{"formula": "intermetallic Nb2Au", "case": "(100) film, about 8 Å thick", "xc": "GGA-PBEsol", "calculated bandgap energy [eV]": 0.00}
{"formula": "monoclinic intermetallic Cu3Ag4AuAl", "sg": "Cm", "xc": "r²SCAN", "calculated bandgap energy [eV]": 0.00}
{"formula": "trigonal potassium niobium chloride (K2NbCl6)", "sg": "P-3m1", "case": "(0001) surface plane, 11.3 Å film", "xc": "PBEsol+DMFT", "calculated bandgap energy [eV]": 0.00}
{"formula": "orthorhombic cesium tin fluoride (CsSnF3)", "sg": "Pnma", "case": "(010) surface plane, 9.0 Å film", "xc": "HISS+SOC", "calculated bandgap energy [eV]": 5.28}
{"formula": "monoclinic Bi3PS3(010) surface", "sg": "P21/m", "case": "8.1 Å film", "xc": "GGA-PBEsol", "calculated bandgap energy [eV]": 0.65}
{"formula": "monoclinic molybdenum iron aluminum carbide (Mo3FeAl2C2)", "sg": "Cm", "xc": "BEEF-vdW", "calculated bandgap energy [eV]": 0.00}
{"formula": "cubic intermetallic TaRhCoZn", "sg": "F-43m", "xc": "BLYP", "calculated bandgap energy [eV]": 0.00}
{"formula": "ScSeCl", "sg": "Pmmn", "xc": "GW (G0W0@r2SCAN)", "calculated bandgap energy [eV]": 2.92}
{"formula": "rhombohedral CaZnSbH(11-20) surface", "sg": "R3m", "case": "6.4 Å film", "xc": "r²SCAN", "calculated bandgap energy [eV]": 1.20}
{"formula": "rhombohedral intermetallic LaPdCuGa(11-20) surface", "sg": "R3m", "case": "6.5 Å film", "xc": "HSE06", "calculated bandgap energy [eV]": 0.00}
{"formula": "tetragonal intermetallic TiCoRhAl", "sg": "I-4m2", "xc": "r²SCAN", "calculated bandgap energy [eV]": 0.00}
{"formula": "tetragonal intermetallic Sc3Rh2Ag(110) surface", "sg": "P4/mmm", "case": "9.0 Å film", "xc": "r²SCAN", "calculated bandgap energy [eV]": 0.00}
{"formula": "monoclinic ruthenium nickel silicide (Ru4NiSi5)", "sg": "C2/m", "case": "(100) surface plane, 17.6 Å film", "xc": "HSE06", "calculated bandgap energy [eV]": 0.00}
{"formula": "V4Pd4Ag3Au", "sg": "C2", "xc": "r²SCAN", "remark": "doubtful", "calculated bandgap energy [eV]": 0.00}
{"formula": "L12 Pd3Cu", "xc": "HSE06", "calculated bandgap energy [eV]": 0.00}
{"formula": "barium silver gallium germanide (BaAg2GaGe)", "case": "(100) film, about 9 Å thick (on the ordered crystal's own axes)", "xc": "mTASK", "calculated bandgap energy [eV]": 0.00}